Task: estimate the r2SCAN meta-GGA result for the (311) bcc Au surface (9.3 Å film).
Answer: nearest-neighbor distance averaged over all atoms 2.757 Å, distance between the top and bottom atomic planes of the slab 7.431 Å and shortest interatomic contact 2.732 Å

Task: estimate the r2SCAN meta-GGA result for the (010) Al$_{2}$Ca$_{3}$Si$_{2}$ surface in Immm (4.5 Å film).
Answer: nearest-neighbor distance averaged over all atoms 2.659 Å, distance between the top and bottom atomic planes of the slab 2.935 Å and shortest interatomic contact 2.447 Å

Task: estimate the r2SCAN meta-GGA result for the (110) CsCl-type ZnRh surface (6.3 Å film).
Answer: nearest-neighbor distance averaged over all atoms 2.554 Å, distance between the top and bottom atomic planes of the slab 4.312 Å and shortest interatomic contact 2.520 Å

Task: estimate the HSE06 hybrid DFT result for the (110) BaAs$_{2}$Te$_{2}$Se$_{6}$ surface in P$\bar{1}$ (8.6 Å film).
Answer: nearest-neighbor distance averaged over all atoms 2.516 Å, distance between the top and bottom atomic planes of the slab 7.280 Å and shortest interatomic contact 2.388 Å

Q: What does r2SCAN meta-GGA give for the (100) Al$_{3}$PdSr surface in I4mm (13.0 Å film)?
A: The nearest-neighbor distance averaged over all atoms is 2.680 Å, the distance between the top and bottom atomic planes of the slab is 11.14 Å and the shortest interatomic contact is 2.467 Å.

Task: estimate the r2SCAN meta-GGA result for the (11$\bar{2}$0) CuLaS$_{2}$ surface in P3m1 (10.1 Å film).
Answer: nearest-neighbor distance averaged over all atoms 2.418 Å, distance between the top and bottom atomic planes of the slab 8.481 Å and shortest interatomic contact 2.245 Å

Task: estimate the r2SCAN meta-GGA result for the (010) GeO$_{2}$ surface in Cc (4.5 Å film).
Answer: nearest-neighbor distance averaged over all atoms 1.743 Å, distance between the top and bottom atomic planes of the slab 2.554 Å and shortest interatomic contact 1.714 Å

Q: What does GGA-PBEsol give for a (010) surface slab of In$_{2}$ZnPdPt$_{2}$Hf$_{3}$ (about 13 Å thick ({10-10} on the underlying hexagonal axes), with Cd for the outermost In)?
A: The nearest-neighbor distance averaged over all atoms is 2.651 Å, the thickness between the outermost atoms is 10.82 Å and the distance from a substituted site to the nearest host atom in the film is 2.722 Å.

Q: What does r2SCAN meta-GGA give for the (010) IrY$_{3}$ surface in Pnma (9.2 Å film)?
A: The nearest-neighbor distance averaged over all atoms is 2.803 Å, the distance between the top and bottom atomic planes of the slab is 7.741 Å and the shortest interatomic contact is 2.771 Å.

Task: estimate the HSE06 hybrid DFT result for the (001) perovskite YLaO$_{3}$ surface (8.8 Å film).
Answer: nearest-neighbor distance averaged over all atoms 2.245 Å, distance between the top and bottom atomic planes of the slab 7.433 Å and shortest interatomic contact 2.174 Å

Task: estimate the r2SCAN meta-GGA result for the (110) Zn$_{3}$Cu$_{2}$Ag surface in P4/mmm (4.0 Å film).
Answer: nearest-neighbor distance averaged over all atoms 2.507 Å, distance between the top and bottom atomic planes of the slab 2.220 Å and shortest interatomic contact 2.459 Å

Task: estimate the r2SCAN meta-GGA result for the (100) surface of La3Co2Si2N3 in I4/mmm (3.8 Å film).
Answer: nearest-neighbor distance averaged over all atoms 2.089 Å, distance between the top and bottom atomic planes of the slab 2.979 Å and shortest interatomic contact 1.772 Å

Q: What does HSE06 hybrid DFT give for the (11$\bar{2}$0) Ga$_{3}$InPAs$_{3}$ surface in R3m (8.1 Å film)?
A: The nearest-neighbor distance averaged over all atoms is 2.436 Å, the distance between the top and bottom atomic planes of the slab is 7.121 Å and the shortest interatomic contact is 2.346 Å.

Task: estimate the GGA-PBEsol result for the (100) surface of SmOBr in P4/nmm (7.8 Å film).
Answer: nearest-neighbor distance averaged over all atoms 2.478 Å, distance between the top and bottom atomic planes of the slab 5.825 Å and shortest interatomic contact 2.162 Å

Q: What does rVV10 give for an ultrathin sheet of NpO$_{2}$F$_{2}$ in R$\bar{3}$m (2 layers)?
A: The nearest-neighbor distance averaged over all atoms is 2.043 Å, the thickness between the outermost atoms is 8.565 Å and the average layer spacing d$_{avg}$ is 5.015 Å.

Q: What does GGA-PBEsol give for a (11$\bar{2}$0) surface slab of NiSrSi$_{2}$ (about 10 Å thick (on the ordered crystal's own axes), with Pt for the outermost Ni)?
A: The nearest-neighbor distance averaged over all atoms is 2.522 Å, the thickness between the outermost atoms is 8.422 Å and the distance from a substituted site to the nearest host atom in the film is 2.375 Å.

Q: What does r2SCAN meta-GGA give for the (100) Ga$_{3}$RhSr surface in I4mm (8.7 Å film)?
A: The nearest-neighbor distance averaged over all atoms is 2.604 Å, the distance between the top and bottom atomic planes of the slab is 7.371 Å and the shortest interatomic contact is 2.375 Å.

Task: estimate the GGA-PBEsol result for a (10$\bar{1}$0) surface slab of Al$_{3}$Ni$_{2}$CoZr$_{3}$ (about 12 Å thick (on the ordered crystal's own axes), with Pt for the outermost Ni).
Answer: nearest-neighbor distance averaged over all atoms 2.531 Å, thickness between the outermost atoms 10.38 Å and distance from a substituted site to the nearest host atom in the film 2.564 Å

Q: What does r2SCAN meta-GGA give for the (100) Ru$_{5}$Nb$_{3}$Ti$_{2}$ surface in C2/m (19.4 Å film)?
A: The nearest-neighbor distance averaged over all atoms is 2.587 Å, the distance between the top and bottom atomic planes of the slab is 18.00 Å and the shortest interatomic contact is 2.466 Å.

Task: estimate the HSE06 hybrid DFT result for the (100) surface of CaInO2Cl in C2/m (10.8 Å film).
Answer: nearest-neighbor distance averaged over all atoms 2.257 Å, distance between the top and bottom atomic planes of the slab 9.367 Å and shortest interatomic contact 2.071 Å

Q: What does GGA-PBEsol give for the (110) surface of NiNbO4 in I41md (9.3 Å film)?
A: The nearest-neighbor distance averaged over all atoms is 1.878 Å, the distance between the top and bottom atomic planes of the slab is 8.869 Å and the shortest interatomic contact is 1.840 Å.

Q: What does r2SCAN meta-GGA give for the (11$\bar{2}$0) Al$_{2}$Co$_{3}$Ti$_{2}$ surface in R3m (5.5 Å film) (remark: doubtful)?
A: The nearest-neighbor distance averaged over all atoms is 2.400 Å, the distance between the top and bottom atomic planes of the slab is 4.523 Å and the shortest interatomic contact is 2.346 Å.

Task: estimate the r2SCAN meta-GGA result for the (100) Al$_{5}$Ni$_{2}$Nb surface in I4/mmm (9.8 Å film).
Answer: nearest-neighbor distance averaged over all atoms 2.472 Å, distance between the top and bottom atomic planes of the slab 8.096 Å and shortest interatomic contact 2.325 Å

Task: estimate the HSE06 hybrid DFT result for the (110) Ga$_{2}$SiSe surface in I$\bar{4}$2d (6.0 Å film).
Answer: nearest-neighbor distance averaged over all atoms 2.434 Å, distance between the top and bottom atomic planes of the slab 5.114 Å and shortest interatomic contact 2.395 Å